Simulation summary

PBEsol gives tetragonal ZrAuAl2 [P4/mmm, No. 123] (remark: without LO-TO splitting) a highest phonon wavenumber at q = 0 (without LO–TO splitting) of 324 cm-1.